Computed values

Crystal  Symmetry  Case  Method  Remark  Result
AlCTi3  Pm-3m  -  hybrid DFT (HSE06)  -  formation energy -0.69 eV per atom
BrCl3I8  P1  -0.75% (100) biaxial strain  HSE06+D3(BJ)  -  calculated smallest direct gap 2.404 eV; energy relative to the unstrained cell 0.248 meV/atom; mean in-plane stress, positive in tension -0.140 GPa
GePdS4  P2/m  under an applied pressure of 4 GPa  r2SCAN+rVV10  -  lattice constant a 5.906 Å; lattice constant b 3.408 Å; lattice constant c 5.704 Å; density 4.725 g/cm³; mean distance to the nearest neighbour 2.361 Å; shortest distance from Pd to its first shell of neighbours 2.365 Å
AlLaO3  P63/mmc  -  DFT-PBEsol  without LO-TO splitting  highest zone-center phonon frequency 889 cm⁻¹
Cd2HgMgS4  I-42m  +1% (001) biaxial strain  DFT (r2SCAN)  -  volume 24.9 Å³ per atom
AlBGa4N6  R3  under an applied pressure of 4 GPa  hybrid DFT (HSE06)  without LO-TO splitting  highest zone-center phonon frequency 826 cm⁻¹
CoFe2Pt2  I4mm  -  mBEEF  -  density of states within about 0.2 eV of the Fermi level 0.532 states/eV per atom; spin polarisation near the Fermi level -48.36 %; largest spin moment on one atom 3.229 μB
Ta2Si  I4/mcm  -  HISS  without LO-TO splitting  highest zone-center phonon frequency 451 cm⁻¹
GeS2  I-42d  +2.4% uniaxial deformation along [110]  DFT-PBEsol  without LO-TO splitting  highest zone-center phonon frequency 397 cm⁻¹
TaW7  P4/mmm  -  PET-OMAD-S (machine-learned potential)  -  elastic constant C44 116.6 GPa; Poisson's ratio (Hill average) 0.324; longitudinal speed of sound in a polycrystal 4.726 km/s; transverse speed of sound in a polycrystal 2.411 km/s; elastic Debye temperature 319.8 K
AgCl3Na2  Immm  -1% (001) biaxial strain  r2SCAN+rVV10  -  volume 21.1 Å³ per atom
AgCuPS4  I-4  -1.5% biaxial strain in the (001) plane  PET-OMAD-S (machine-learned potential)  -  lowest optical phonon at the zone centre (negative if imaginary) 54.42 cm⁻¹
CNTaV  P-3m1  -  rSCAN  -  formation energy -0.72 eV per atom
HfP2V3  I4mm  +0.75% (110) biaxial strain  r2SCAN+SOC  -  density of states within about 0.2 eV of the Fermi level 0.729 states/eV per atom; energy relative to the unstrained cell 2.279 meV/atom; mean in-plane stress, positive in tension 3.376 GPa
CaFe2Ge4Ir2Sr  C222  -  DFT-PBEsol  doubtful: it relaxed to a cell whose proportions differ from the given one's by over 8%  density of states within about 0.4 eV of the Fermi level 0.685 states/eV per atom; spin polarisation near the Fermi level -40.32 %; shear modulus (Hill average) 56.89 GPa; Young's modulus (Hill average) 145.2 GPa; highest zone-centre vibration of the computed cell 278.2 cm⁻¹; largest spin moment on one atom 0.847 μB
AgAl2AsTe2  I-4m2  -  DFT-PBEsol  doubtful  mean electronic relative permittivity 9.746; mean lattice thermal conductivity at 300 K 3.173 W/(m K); lattice thermal conductivity across the c axis at 300 K 3.914 W/(m K); mean lattice thermal conductivity at 300 K with a single isotope of each element 3.202 W/(m K); long-wavelength refractive index (mean over directions) 3.122
CHf2Rh6  Fm-3m  -  hybrid DFT (HSE06)  doubtful: it includes the strain energy of another functional's geometry  formation energy -0.92 eV per atom
GeHfNbTi  P4mm  cell parameters taken from HfTiNbSn  rVV10  -  calculated band gap 0.00 eV
AgF3  P6322  -  hybrid DFT (HSE06)  -  calculated band gap 0.00 eV
Cd4SSe2Te  P-4m2  -  DFT-PBEsol  -  hole mass (harmonic mean over directions) 0.145 m_e; shear modulus (Hill average) 15.31 GPa; Young's modulus (Hill average) 41.75 GPa; elastic constant C11 77.88 GPa; elastic constant C12 32.04 GPa
AgPdTi2  Fm-3m  cell parameters taken from Sc2PdAg  DFT (r2SCAN)  without LO-TO splitting  highest zone-center phonon frequency 158 cm⁻¹
HfNbC2  P4/mmm  -  DFT (LDA)  -  formation energy -0.87 eV per atom
CdSe4TeZn4  Imm2  -  r2SCAN+rVV10  -  volume 24.6 Å³ per atom
NiV  P4/mmm  -  optB86b-vdW  without LO-TO splitting  highest zone-center phonon frequency 281 cm⁻¹